DFT results

derived from AMSET without the carriers' screening of phonons (r²SCAN's bands fitted to HSE06's, with spin-orbit coupling), and from the phonons' Boltzmann equation (r²SCAN+rVV10) predicts that KInTe2 (space group I4/mcm) has a maximum n-type thermoelectric figure of merit at 600 K (κL scaled from 300 K) of 0.365.

r2SCAN meta-GGA predicts that Ca2PF (space group Pmmn) has a ρ of 2.55 g cm⁻³, a formation energy ΔEcp relative to the most competing phases of 23 meV/atom and an E_coh of 4.52 eV/atom.